First-principles data

monoclinic Y₂Hf₃N₆ in C2/m by DFT (r2SCAN) -> E_f -1.82 eV per atom
orthorhombic Mg₄In₂N in Cmmm by DFT (r2SCAN) -> E_f -0.39 eV per atom
orthorhombic CsC₈Te in Pmmm by r2SCAN+rVV10 -> E_f -0.14 eV per atom
orthorhombic Ba₅Mo₃S₁₁ in Aem2 by r2SCAN+rVV10 -> E_f -1.71 eV per atom
orthorhombic Ga₅As₃S₃ in Pmm2 by r2SCAN+rVV10 -> E_f -0.59 eV per atom
tetragonal iron arsenide in P4/nmm by DFT (r2SCAN) -> E_f 0.10 eV per atom; vs expt.: FeAs (westerveldite, Pnma): formation enthalpy -43.51 kJ/mol, or -0.2255 eV/atom (298.15 K)
orthorhombic GaReO₅ in Pnma by DFT (r2SCAN) -> E_f -1.70 eV per atom
triclinic GdCuGe₂₄Si₃₂BP₅ in P1 by DFT (r2SCAN) -> E_f 0.03 eV per atom